Computed values

## olivine-type Cd2GeO4 in Pnma
DFT-r2SCAN results
mean linear thermal expansion coefficient at 300 K within the full quasi-harmonic approximation (r2SCAN): 8.2 ppm/K
fraction of the positive contribution to thermal expansion canceled by modes with negative Grüneisen parameters at 300 K (r2SCAN): 7 %

## BiBO$_3$ (bismuth orthoborate) in P2$_1$/c, no. 14
DFT-r2SCAN results
mean linear thermal expansion coefficient at 300 K within the full quasi-harmonic approximation (r2SCAN): 8.1 ppm/K
fraction of the positive contribution to thermal expansion canceled by modes with negative Grüneisen parameters at 300 K (r2SCAN): 1 %

## MgGaO(BO3) in Pnma
DFT-r2SCAN results
mean linear thermal expansion coefficient at 300 K within the full quasi-harmonic approximation (r2SCAN): 9.2 ppm/K
fraction of the positive contribution to thermal expansion canceled by modes with negative Grüneisen parameters at 300 K (r2SCAN): 0.00 %
lowest linear thermal expansion coefficient in any direction at 300 K (r2SCAN): 2.9 ppm/K
highest linear thermal expansivity over all directions at 300 K from r2SCAN: 14.0 ppm/K

## B1 niobium(IV) carbide
DFT-r2SCAN results
mean linear thermal expansion coefficient at 300 K within the full quasi-harmonic approximation (r2SCAN): 7.0 ppm/K
fraction of the positive contribution to thermal expansion canceled by modes with negative Grüneisen parameters at 300 K (r2SCAN): 0.00 %
experiment: linear thermal expansion coefficient = 6.7 10⁻⁶/K (fcc)